Calculated properties

CF3 on the bare p(2×2)-reconstructed Si(100) surface with buckled dimers, coverage 0.85 per nm², reacted: split into CF2 (on Si) and F (on Si), 1 C-F bond opened | ωB97M-V//r²SCAN+rVV10 (remark: the same calculation in r2SCAN+rVV10 missed its lab check; other products may be lower) | E_ads for reactive adsorption from the gas phase (negative if exothermic): -4.24 eV
amorphous SiO2 surface with Si-CH3 species at an areal density of 4.1 nm⁻², surface C atom (bonded to 3 H, and to C of the adsorbate; 1.6 Å below the adsorbate-free surface's top heavy atom) beside reacted MeCHO (turned into C3H7O (with CH3 from the slab, on Si)), adsorbed at a surface density of 0.69 × 10¹⁴ per cm² | HSE06 ΔSCF on r²SCAN+rVV10 geometries (remark: its lab check passed, but had no case like this; one small patch, and a learned potential made the glass; other products may be lower) | C 1s core-electron binding energy (CEBE) from the adsorbate-free substrate's vacuum level on a scale anchored to one measured line: 289.32 eV